orthorhombic Mg-Pt-In compound MgPtIn₂ (space group Cmcm); DFT-r2SCAN; ρ × λ (worst axis) 19.1 ×10⁻¹⁶ Ω m²
hexagonal CeRh₃B₂ (cerium rhodium boride) (space group P6/mmm); DFT-r2SCAN; ρ × λ (worst axis) 28.5 ×10⁻¹⁶ Ω m²; spin polarization of the current -11 %
orthorhombic HfSbTe (space group Immm); r2SCAN+rVV10; ρ × λ (worst axis) 200 ×10⁻¹⁶ Ω m²
trigonal Ta-W-Cr compound Ta₃WCr₈ (space group P3m1); DFT-r2SCAN; ρ × λ (worst axis) 13.9 ×10⁻¹⁶ Ω m²
La3Ni2Ru4 (space group P-1); DFT-r2SCAN; ρ × λ (worst axis) 50.8 ×10⁻¹⁶ Ω m²
tetragonal Ba-Cu-Ga compound Ba₄CuGa₄ (space group P4₂/nmc); DFT-r2SCAN; ρ × λ (worst axis) 110 ×10⁻¹⁶ Ω m²; spin polarization of the current 44 %
hexagonal V-Ir-Ga compound VIrGa (space group P6̄2m); DFT-r2SCAN; ρ × λ (worst axis) 49.7 ×10⁻¹⁶ Ω m²
Sc3Mg3Pd2Pt (space group P-62m); DFT-r2SCAN; ρ × λ (worst axis) 29.3 ×10⁻¹⁶ Ω m²
orthorhombic Ba₈Bi₃Sb₂ (barium bismuth antimonide) (space group Cmmm); r2SCAN+rVV10; ρ × λ (worst axis) 165 ×10⁻¹⁶ Ω m²; spin polarization of the current 76 %
TaMoRhPt (space group Pmmm); DFT-r2SCAN; ρ × λ (worst axis) 10.2 ×10⁻¹⁶ Ω m²
tetragonal MnNi₂AgN (manganese nickel silver nitride) (space group P4/mmm); DFT-r2SCAN; ρ × λ (worst axis) 38.1 ×10⁻¹⁶ Ω m²
tetragonal Pd₈In₂Se (palladium indium selenide) (space group P4/mmm); DFT-r2SCAN; ρ × λ (worst axis) 39.7 ×10⁻¹⁶ Ω m²
tetragonal CaAu₂GaGe (calcium gold gallium germanide) (space group P4/nmm); DFT-r2SCAN; ρ × λ (worst axis) 15.3 ×10⁻¹⁶ Ω m²
monoclinic Y₅Se₆ (yttrium selenide) (space group C2/m); r2SCAN+rVV10; ρ × λ (worst axis) 24.0 ×10⁻¹⁶ Ω m²
La2AlSn (space group Amm2); DFT-r2SCAN; ρ × λ (worst axis) 67.9 ×10⁻¹⁶ Ω m²; spin polarization of the current 69 %
La6CoRu2 (space group P21/c); DFT-r2SCAN; ρ × λ (worst axis) 37.8 ×10⁻¹⁶ Ω m²
Mg2InBi (space group P4/mmm); r2SCAN+rVV10; ρ × λ (worst axis) 12.0 ×10⁻¹⁶ Ω m²
GeP (space group P-3m1); r2SCAN+rVV10; ρ × λ (worst axis) 37.4 ×10⁻¹⁶ Ω m²
BaIr2Ge2 (space group P21/c); DFT-r2SCAN; ρ × λ (worst axis) 70.9 ×10⁻¹⁶ Ω m²
trigonal Sc₂C (scandium carbide) (space group P3̄1m); DFT-r2SCAN; ρ × λ (worst axis) 30.7 ×10⁻¹⁶ Ω m²; spin polarization of the current 10 %
Mo2CoNi6 (space group C2/m); DFT-r2SCAN; ρ × λ (worst axis) 19.2 ×10⁻¹⁶ Ω m²
tetragonal Ni₆As (nickel arsenide) (space group P4/mmm); DFT-r2SCAN; ρ × λ (worst axis) 12.3 ×10⁻¹⁶ Ω m²
tetragonal Li-Pd compound Li₄Pd₃ (space group I4/mmm); DFT-r2SCAN; ρ × λ (worst axis) 16.9 ×10⁻¹⁶ Ω m²
tetragonal Mg-In-Ga compound Mg₅InGa (space group P4/mmm); DFT-r2SCAN; ρ × λ (worst axis) 14.4 ×10⁻¹⁶ Ω m²